DFT results

GGA-PBEsol predicts that a (110) slab of Ta2NbRu2Cu in P4mm (6.4-Å-thick slab) has a density of states within about 0.2 eV of the Fermi energy of 0.650 states/eV per atom.
GGA-PBEsol gives the (110) surface of CaPd2Sb in Pnma (7.8 Å film) a density of states within about 0.2 eV of the Fermi energy of 0.582 states/eV per atom.